First-principles data

Crystal	Space group	System	Method	Remark	Result
zinc-blende silicon carbide	-	Co atom occupying a Si lattice site (CoSi), neutral, 1 unpaired electron, 1e20 defects/cm³	r2SCAN + T-matrix and Boltzmann transport	this method missed its lab check; leaves out scattering by the defect's spin or reorientation; rough, as its spin state depends on the k-points; rough, as a distortion around the defect is nearly unstable	mode-averaged phonon-defect scattering rate at 2 THz with only the interatomic force constants (IFCs) perturbed 1900 ns⁻¹; mode-averaged phonon-defect scattering rate at 3 THz with only the interatomic force constants (IFCs) perturbed 470 ns⁻¹; mode-averaged phonon-defect scattering rate at 4 THz with only the interatomic force constants (IFCs) perturbed 230 ns⁻¹; mode-averaged phonon-defect scattering rate at 6 THz with only the interatomic force constants (IFCs) perturbed 140 ns⁻¹; mode-averaged phonon-defect scattering rate at 8 THz with only the interatomic force constants (IFCs) perturbed 110 ns⁻¹; mode-averaged phonon-defect scattering rate at 12 THz with only the interatomic force constants (IFCs) perturbed 64 ns⁻¹
beta-Ga2O3	C2/m	Mn on Ga's site, octahedral Ga site, neutral, 4 unpaired electrons, 1e20 defects/cm³	HSE06 (partly with r2SCAN force constants) + T-matrix and Boltzmann transport	the same calculation in r2SCAN missed its lab check; leaves out scattering by the defect's spin or reorientation	mode-averaged phonon-defect scattering rate at 1.5 THz with only the interatomic force constants (IFCs) perturbed 1.6 ns⁻¹; mode-averaged phonon-defect scattering rate at 2 THz with only the interatomic force constants (IFCs) perturbed 5.6 ns⁻¹; mode-averaged phonon-defect scattering rate at 3 THz with only the interatomic force constants (IFCs) perturbed 13 ns⁻¹; mode-averaged phonon-defect scattering rate at 4 THz with only the interatomic force constants (IFCs) perturbed 17 ns⁻¹; mode-averaged phonon-defect scattering rate at 6 THz with only the interatomic force constants (IFCs) perturbed 15 ns⁻¹
germanium (Ge)	-	substitutional I (IGe), charge +1, no free-carrier scattering, 1e20 defects/cm³	PBEsol (partly with r2SCAN force constants) + T-matrix and Boltzmann transport	the same calculation in r2SCAN missed its lab check on dopants that give free carriers; rough, as its electronic state depends on the k-points; the host's gap nearly or wholly closes in this functional; the force constants are rough	mode-averaged phonon-defect scattering rate at 0.5 THz with only the interatomic force constants (IFCs) perturbed 0.29 ns⁻¹; mode-averaged phonon-defect scattering rate at 1 THz with only the interatomic force constants (IFCs) perturbed 7.1 ns⁻¹; mode-averaged phonon-defect scattering rate at 1.5 THz with only the interatomic force constants (IFCs) perturbed 130 ns⁻¹; mode-averaged phonon-defect scattering rate at 2 THz with only the interatomic force constants (IFCs) perturbed 110 ns⁻¹; mode-averaged phonon-defect scattering rate at 3 THz with only the interatomic force constants (IFCs) perturbed 77 ns⁻¹; mode-averaged phonon-defect scattering rate at 4 THz with only the interatomic force constants (IFCs) perturbed 120 ns⁻¹
gallium(III) nitride (GaN)	-	B interstitial (Bᵢ), charge +1, no free-carrier scattering, 1e20 defects/cm³	HSE06 (partly with r2SCAN force constants) + T-matrix and Boltzmann transport	the same calculation in r2SCAN missed its lab check on dopants that give free carriers; the defect's scattering is probably a little low	mode-averaged phonon-defect scattering rate at 1 THz with only the interatomic force constants (IFCs) perturbed 0.086 ns⁻¹; mode-averaged phonon-defect scattering rate at 1.5 THz with only the interatomic force constants (IFCs) perturbed 0.48 ns⁻¹; mode-averaged phonon-defect scattering rate at 2 THz with only the interatomic force constants (IFCs) perturbed 1.8 ns⁻¹; mode-averaged phonon-defect scattering rate at 3 THz with only the interatomic force constants (IFCs) perturbed 19 ns⁻¹; mode-averaged phonon-defect scattering rate at 4 THz with only the interatomic force constants (IFCs) perturbed 110 ns⁻¹; mode-averaged phonon-defect scattering rate at 6 THz with only the interatomic force constants (IFCs) perturbed 51 ns⁻¹
ZnInGaO4	R3m	Na on Ga's site, ordered model, charge -2, no free-carrier scattering, 1e20 defects/cm³	PBEsol (partly with r2SCAN force constants) + T-matrix and Boltzmann transport	the same calculation in r2SCAN missed its lab check on dopants that give free carriers; the defect's scattering is probably a little low; the real, disordered material conducts heat much less well	mode-averaged phonon-defect scattering rate at 1.5 THz with only the interatomic force constants (IFCs) perturbed 2.8 ns⁻¹